Simulation summary

| compound | case | method | remark | result |
|---|---|---|---|---|
| hydroxylated monoclinic ZrO2(-111), with 4.5 bridging OH per nm² | (benzene)(1,3-cyclohexadiene)ruthenium adsorbed, 1.33 nm² cell, gas at 10 Pa | transition-state theory on r2SCAN+rVV10 | not checked against measurements | common logarithm of the fraction of sites occupied by the intact molecule at equilibrium at 250 °C, disregarding reactions -5.5 |
| amorphous MoO3 with 4.1 OH per nm² (a model of molybdenum's native oxide), carrying the product of O-H* + MoO2Br2 → O-MoO2Br* + HBr | reaction MoO2Br* + H2 → MoHOBr(OH)*, 1.46 nm² cell | HSE06-D3(BJ)//r2SCAN+rVV10 | not checked against measurements; from a constrained structure, not a true saddle; one patch of a glass that a learned potential made; the precursor's own reaction is doubtful; the reference surface relaxed to a lower form | ETS relative to the separated reactants 1.78 eV |
| amorphous HfO2 with 6.7×10¹⁴ OH/cm² | reaction Hf(NMe2)4 → HfC8H24N4(H)* (in which the surface's O-H bond parts, with what it took from the surface in brackets; Hf(NMe2)4 = tetrakis(dimethylamido)hafnium) at a full inhibitor layer of dichlorodimethylsilane (bound by SiMe2Cl2 + H* → SiC2H6Cl* + HCl; 3.3 per nm²), less one molecule per cell,, 1.19 nm² cell | r2SCAN+rVV10 | not checked against measurements; a product has no bond to the surface, and might desorb; one patch of a glass that a learned potential made | reaction energy with the products still adsorbed, referenced to the separated reactants -0.60 eV |
| 4H-SiC(0001) surface with each outermost Si atom capped by a single H | reaction Si-H* + MoCl5 → Si-MoCl4* + HCl, 0.98 nm² cell, gas at 10 Pa | transition-state theory on r2SCAN+rVV10 | this method missed its lab check on sticking probabilities; from a constrained structure, not a true saddle; on the hexagonally stacked one of this polytype's two terraces; with estimated vibrations | log10 of the pre-exponential factor for the reaction from the adsorbed state in s⁻¹ at 250 °C 11.8; log10 of the surface reaction rate constant relative to the adsorbed state, k in s⁻¹, T = 250 °C -6.1 |
| pristine Ru(10-10) | reaction MoOCl4 → MoOCl3* + Cl*, 0.92 nm² cell | r2SCAN+rVV10 | other bonds change too; r2SCAN+rVV10's magnetism here may be an artefact | dTS(Mo–Cl) of the bond cleaved in the reaction 3.34 angstrom; lower bound on the imaginary frequency along the reaction coordinate at the transition state 68 cm^-1; zero-point energy difference between the transition state and the separated reactants -0.01 eV |
| pristine W(110) | reaction [C4H9S]* + WOCl4 → Cl* + [C4H9S]WOCl3 at a full inhibitor layer of butanethiol (bound by BuSH → C4H9S* + ½ H2; 6.1 per nm²), 1.48 nm² cell, gas at 10 Pa | transition-state theory on r2SCAN+rVV10 | not checked against measurements; from a constrained structure, not a true saddle; the adsorbed precursor is ionized, so this holds only at about one per cell; the top may be a constrained point on the way into the layer; with estimated vibrations | common logarithm of the net per-site reaction rate in s⁻¹ at 250 °C, competition from other reactions ignored -26.8; common logarithm of the net per-site reaction rate in s⁻¹ at 400 °C, competition from other reactions ignored -21.0; common logarithm of the net per-site reaction rate in s⁻¹ at 550 °C, competition from other reactions ignored -17.3 |
| bare amorphous Al2O3 surface | reaction [C6H5N]H* + Ru(EtCp)2 → [C6H5N]Ru(EtCp)* + EtCpH (Ru(EtCp)2 = bis(ethylcyclopentadienyl)ruthenium) at a full inhibitor layer of aniline (bound by aniline → C6H6N* + H*; 2.7 per nm²), 1.11 nm² cell, gas at 10 Pa | transition-state theory on optB88-vdW//r2SCAN+rVV10 | not checked against measurements; one patch of a glass that a learned potential made; the separated products may be too high; with estimated vibrations | Arrhenius-form activation energy for release of the gaseous product from the surface at 250 °C 0.87 eV; common logarithm of k_des in s⁻¹ for the volatile product at 250 °C 9.5 |
| amorphous SiO2 with 4.1×10¹⁴ OH/cm² | reaction O-H* + Cu(hfac)2 → O-Cu(hfac)* + Hhfac (Cu(hfac)2 = bis(hexafluoroacetylacetonato)copper) at a full inhibitor layer of (dimethylamino)trimethylsilane (bound by SiMe3(NMe2) + H* → SiC3H9* + C2H7N; 2.8 per nm²), 1.45 nm² cell, gas at 10 Pa | transition-state theory on rev-vdW-DF2//r2SCAN+rVV10 | not checked against measurements; crowded by its periodic images; one patch of a glass that a learned potential made; the slab has a lower form; with estimated vibrations | common logarithm of the net per-site reaction rate in s⁻¹ at 150 °C, competition from other reactions ignored -21.6; common logarithm of the net per-site reaction rate in s⁻¹ at 250 °C, competition from other reactions ignored -18.1; common logarithm of the net per-site reaction rate in s⁻¹ at 350 °C, competition from other reactions ignored -15.6 |
| amorphous InGaZnO4 with 6.9×10¹⁴ OH/cm² | reaction O-H* + MoOCl4 → O-MoOCl3* + HCl, 1.16 nm² cell | optB88-vdW//r2SCAN+rVV10 | r2SCAN+rVV10 missed its lab check on barriers; a higher saddle may lie on the way; an unconfirmed saddle; includes a rearrangement of the surface; one patch of a glass that a learned potential made; the adsorbed molecule has a nearly broken bond; the slab has a lower form | surface reaction barrier starting from the adsorbed state 1.68 eV |
| TiN(111), with a full layer of O in the places of the next N, and H on one O in three | reaction CoCp(CO)2 → Co(C5H5)(CO)* + CO (CoCp(CO)2 = dicarbonyl(cyclopentadienyl)cobalt), 0.93 nm² cell | rev-vdW-DF2//r2SCAN+rVV10 | r2SCAN+rVV10 missed its lab check on barriers; a lower path may exist; a structure isn't fully relaxed | surface reaction barrier starting from the adsorbed state 1.98 eV; ETS relative to the separated reactants 1.14 eV |
| amorphous RuO2 film on Ru(0001) bearing 3.8 OH/nm² (model of the native oxide on Ru) | reaction [C2H3O2]* + Ru(EtCp)2 → EtCp* + [C2H3O2]Ru(EtCp) (Ru(EtCp)2 = bis(ethylcyclopentadienyl)ruthenium) at a full inhibitor layer of acetic acid (bound by AcOH + OH* → C2H3O2* + H2O; 3.8 per nm²), 1.57 nm² cell | optB88-vdW//r2SCAN+rVV10 | not checked against measurements; its electronic state is in doubt; one patch of a glass that a learned potential made | overall reaction energy, separated reactants to separated products 2.46 eV |
| bare Rh(111) | reaction MoO2Cl2 → MoO2Cl* + Cl* at a full inhibitor layer of butanethiol (bound by BuSH → C4H9S* + ½ H2; 7.0 per nm²), 0.99 nm² cell, gas at 10 Pa | transition-state theory on r2SCAN+rVV10 | not checked against measurements; a product has no bond to the surface, and might desorb; an inhibitor lifts off the surface, over an unknown barrier; an unconfirmed saddle; includes a rearrangement of the surface; r2SCAN+rVV10's magnetism here may be an artefact; the inhibitors move aside, over an unknown barrier; the product can fall back, so it assumes a further step that takes 1 s; with estimated vibrations | common logarithm of the net per-site reaction rate in s⁻¹ at 250 °C, competition from other reactions ignored -15.2; common logarithm of the net per-site reaction rate in s⁻¹ at 400 °C, competition from other reactions ignored -14.8; common logarithm of the net per-site reaction rate in s⁻¹ at 550 °C, competition from other reactions ignored -14.4 |
| amorphous Si3N4 film surface with NH2 and NH site densities of 4.3 and 4.3 nm⁻², respectively | reaction N-H* + Ni(dmap)2 → N-Ni(dmap)* + Hdmap (Ni(dmap)2 = bis(1-dimethylamino-2-propoxo)nickel), 2.33 nm² cell | ωB97M-V//r2SCAN+rVV10 | not checked against measurements; its edge-sharing tetrahedra may be unusually reactive; one patch of a glass that a learned potential made; the slab has a lower form | reaction energy between isolated reactants and isolated products, surface annealed 0.57 eV |
| Si(100)-(2×1), with one H on each dimer atom, carrying the product of Mo(PhEt)2 → Mo(PhEt)* + PhEt (with further changes of bonds) | H2 adsorbed, 1.18 nm² cell, gas at 10 Pa | transition-state theory on optB88-vdW//r2SCAN+rVV10 | not checked against measurements; the precursor's own reaction is doubtful | common logarithm of the fraction of sites occupied by the intact molecule at equilibrium at 250 °C, disregarding reactions -8.1 |
| pristine Cu(111) | tricarbonyl(trimethylenemethane)ruthenium adsorbed on a full inhibitor layer of trichloro(propyl)silane (bound by Si(nPr)Cl3 → SiC3H7Cl2* + Cl*; 2.0 per nm²), less one molecule per cell,, 1.48 nm² cell, gas at 10 Pa | transition-state theory on rev-vdW-DF2//r2SCAN+rVV10 | not checked against measurements; with estimated vibrations | common logarithm of the fraction of sites occupied by the intact molecule at equilibrium at 250 °C, disregarding reactions -8.4 |
| Si0.5Ge0.5(100), with OH on each dimer's Si and H on its Ge, on alternate sides of the row | reaction Ru(tmm)(CO)3 → Ru(tmm)(CO)2* + CO (Ru(tmm)(CO)3 = tricarbonyl(trimethylenemethane)ruthenium), 1.22 nm² cell | ωB97M-V//r2SCAN+rVV10 | r2SCAN+rVV10 missed its lab check on barriers; one random arrangement of the alloy | surface reaction barrier starting from the adsorbed state 1.58 eV; ETS relative to the separated reactants 0.97 eV |
| bare Mo(110) | reaction Hf(MeCp)2Me2 → Hf(MeCp)Me2* + MeCp* (Hf(MeCp)2Me2 = dimethylbis(methylcyclopentadienyl)hafnium), 1.12 nm² cell | r2SCAN+rVV10 | crowded by its periodic images; the saddle covers only part of the step; the saddle may be that of another motion | qB(reacting Hf, TS) from Bader charge analysis 1.72 e |
| bare Co(0001) | reaction C2H3O2* → C2H3O* + O* at a full inhibitor layer of acetic acid (bound by AcOH → C2H3O2* + ½ H2; 6.8 per nm²), 1.47 nm² cell | transition-state theory on r2SCAN+rVV10 | this method missed its lab check on layers' densities and losses; faster ways of decomposing weren't searched; other bonds change too; the product can fall back, so it assumes a further step that takes 1 s; the products may lie far above their lowest places; with estimated vibrations | common logarithm of the net per-site reaction rate in s⁻¹ at 150 °C, competition from other reactions ignored -12.2; common logarithm of the net per-site reaction rate in s⁻¹ at 250 °C, competition from other reactions ignored -9.9; common logarithm of the net per-site reaction rate in s⁻¹ at 350 °C, competition from other reactions ignored -8.4; common logarithm of the net per-site reaction rate in s⁻¹ at 450 °C, competition from other reactions ignored -7.2 |
| amorphous WO3 with 4.1 OH per nm² (a model of tungsten's native oxide), carrying the product of MoO2(acac)2 → MoO2(acac)* + acac* | reaction MoO2(acac)* + H2 → (MoO2(acac)·H2)* (with its H-H bond parted), 1.46 nm² cell | r2SCAN+rVV10 | not checked against measurements; a spin crossing wasn't calculated; one patch of a glass that a learned potential made; the path was followed in a higher electronic state; the precursor's own reaction is doubtful | surface reaction barrier starting from the adsorbed state 1.64 eV; ETS relative to the separated reactants 1.57 eV |